Compound	System	Functional	Remark	Bond dissociation energy (BDE) at 0 K [eV]
gas-phase dissociation NHMe → NMe + H	parent molecule: methylaminyl radical	B2GP-PLYP-D3(BJ)//ωB97X-D3(BJ)	not checked against measurements	3.51
GeFI + I channel of gas-phase GeFI₂ dissociation	-	B2GP-PLYP-D3(BJ)//ωB97X-D3(BJ)	not checked against measurements	0.89
gas-phase dissociation Mo(acac)2 → Mo(acac) + acac	acac: acetylacetonato	B2GP-PLYP-D3(BJ)//ωB97X-D3(BJ)	not checked against measurements; a ground state's spin is unsure	5.76
the gas-phase dissociation 1-C6H12 → CH2CHCH2CH2CH2 + CH3	parent molecule: 1-hexene	r2SCAN-D4//ωB97X-D3(BJ)	not checked against measurements	3.39